Computed values

crystal; symmetry; system; theory; remark; result; lab value
calcium zinc hafnium nitride (CaZnHf2N4); Cmcm; -; DFT-r2SCAN; -; "cell parameter a 3.262 Å; cell length b 10.86 Å; unit-cell parameter c 11.29 Å"; -
In8N3As5; I-4m2; -; DFT-r2SCAN; -; "cell parameter a 8.058 Å; unit-cell parameter c 11.35 Å"; -
potassium barium ruthenium oxide (KBa3Ru2O9); P-3m1; S on the O site (5-fold site), site fraction 1/18; DFT-r2SCAN; not the ground state; "cell parameter a 5.862 Å; unit-cell parameter c 8.143 Å; mean shortest interatomic distance from the doping site 2.350 Å; relative change in mean atomic volume 3.931 %"; -
Pb5Cd2Se2Te5; Cm; Sb on the Te site (site 2 of 5), site fraction 1/15; DFT-PBEsol; -; "cell parameter a 7.617 Å; cell length b 4.379 Å; unit-cell parameter c 25.22 Å; mean distance between the dopant and its 6 nearest neighbours 3.042 Å; relative change in mean atomic volume -0.455 %"; -
scandium bismuth telluride (Sc5BiTe4); Immm; -; DFT-r2SCAN; -; "cell parameter a 4.176 Å; cell length b 5.916 Å; unit-cell parameter c 20.90 Å; volumetric mass density 6.073 g/cm3; average distance from each atom to its closest neighbor 2.949 Å; shortest nearest-neighbor distance 2.941 Å"; -
Fe-Pd-Pt compound Fe2Pd8Pt; C2/m; -; DFT-r2SCAN; -; "cell parameter a 13.85 Å; cell length b 3.920 Å; unit-cell parameter c 6.213 Å; volumetric mass density 11.95 g/cm3; average distance from each atom to its closest neighbor 2.639 Å; β angle of the conventional unit cell 107.3 degrees"; -
yttrium iron platinum germanide (Y2FePt3Ge4); P-4m2; -; DFT-r2SCAN; -; "cell parameter a 4.117 Å; unit-cell parameter c 10.46 Å"; -
HfGeN2O; Cm; -; DFT-HSE06; -; "cell parameter a 3.227 Å; cell length b 5.391 Å; unit-cell parameter c 5.902 Å"; -
Rh-Co-Ni compound Rh3CoNi12; P4/mmm; Pt on the Ni site (site 2 of 5), x_Pt = 4.17%; DFT-r2SCAN; -; "cell parameter a 3.614 Å; unit-cell parameter c 14.09 Å; mean distance between the dopant and its 12 nearest neighbours 2.580 Å; relative change in mean atomic volume 1.619 %"; -
gadolinium niobate; C2/c; Ta on the Gd site, site fraction 1/4; DFT-PBEsol; -; "cell parameter a 6.912 Å; cell length b 10.75 Å; unit-cell parameter c 5.041 Å; mean distance between the dopant and its 8 nearest neighbours 2.144 Å; relative change in mean atomic volume -5.471 %"; -
nickel monoaluminide; P-3m1; In on the Al site (next to 9 Al and 3 Ni), site fraction 1/27; DFT-PBEsol; -; "cell parameter a 2.687 Å; unit-cell parameter c 12.40 Å; mean distance between the dopant and its 12 nearest neighbours 2.734 Å; relative change in mean atomic volume 1.397 %"; -
Mg-Hf-Ti compound Mg2Hf2Ti; I4/mmm; Zn on the Mg site, site fraction 1/10; DFT-r2SCAN; -; "cell parameter a 3.013 Å; unit-cell parameter c 23.00 Å; mean distance between the dopant and its 12 nearest neighbours 3.110 Å; relative change in mean atomic volume -1.684 %"; -
titanium iridium oxide (Ti3IrO); Cmcm; -; DFT-r2SCAN; -; "cell parameter a 2.991 Å; cell length b 10.84 Å; unit-cell parameter c 8.278 Å"; -
Cs2WClBr5; I4mm; K on the Cs site, site fraction 1/8; DFT-r2SCAN; -; "cell parameter a 7.555 Å; unit-cell parameter c 10.61 Å; mean distance between the dopant and its 12 nearest neighbours 3.709 Å; relative change in mean atomic volume -1.376 %"; -
Sr-La-Ir compound SrLaIr; P3m1; Ce on the La site, site fraction 1/9; DFT-PBEsol; -; "cell parameter a 4.189 Å; unit-cell parameter c 6.761 Å; mean distance between the dopant and its 3 nearest neighbours 2.582 Å; relative change in mean atomic volume -0.514 %"; -
Y2C3N6; R-3c; -; DFT-HSE06; -; "cell parameter a 6.458 Å; unit-cell parameter c 29.62 Å; volumetric mass density 2.773 g/cm3; average distance from each atom to its closest neighbor 1.423 Å; average nearest-neighbor distance around Y (CN = 6) 2.358 Å"; -
Ga2Al3N4P; I-4m2; As on the N site (next to 4 Al), x_As = 25%; DFT-r2SCAN; -; "cell parameter a 3.461 Å; unit-cell parameter c 23.95 Å; mean distance between the dopant and its 4 nearest neighbours 2.354 Å; relative change in mean atomic volume 17.44 %"; -
Gd2BiO2; I4/mmm; F substituting for O, 25% F; DFT-PBEsol; -; "cell parameter a 3.904 Å; unit-cell parameter c 12.98 Å; mean distance between the dopant and its 4 nearest neighbours 2.361 Å; relative change in mean atomic volume -2.109 %"; -
barium titanium oxide (Ba2Ti6O13); C2/m; Rb on the Ba site, site fraction 1/4; DFT-r2SCAN; -; "cell parameter a 15.17 Å; cell length b 3.922 Å; unit-cell parameter c 9.099 Å; mean distance between the dopant and its 11 nearest neighbours 2.992 Å; relative change in mean atomic volume 0.559 %"; -
PdTeI2; P21/m; -; r2SCAN+D3(BJ); doubtful: this method may have relaxed the cell to another structure than the given one; "cell parameter a 7.005 Å; cell length b 4.027 Å; unit-cell parameter c 9.344 Å; volumetric mass density 6.580 g/cm3; average distance from each atom to its closest neighbor 2.787 Å; β angle of the conventional unit cell 110.9 degrees"; -
Sc-Ni-Au compound ScNi4Au; F-43m; Zn on the Ni site, x_Zn = 3.12%; DFT-r2SCAN; -; "cell parameter a 6.765 Å; mean distance between the dopant and its 6 nearest neighbours 2.416 Å; relative change in mean atomic volume 0.447 %"; -
Ge3Si; C2/m; Al on the Ge site (site 2 of 6), x_Al = 4.17%; DFT-r2SCAN; -; "cell parameter a 26.07 Å; cell length b 3.974 Å; unit-cell parameter c 6.853 Å; mean distance between the dopant and its 4 nearest neighbours 2.445 Å; relative change in mean atomic volume 0.210 %"; -
MgCrP2O7; C2; -; DFT-HSE06; -; "cell parameter a 6.661 Å; cell length b 8.345 Å; unit-cell parameter c 4.547 Å; β angle of the conventional unit cell 105.5 degrees"; -
face-centered cubic gold; -; -; DFT-r2SCAN; -; cell parameter a 4.123 Å; a = 4.078 Å (fcc, 298 K)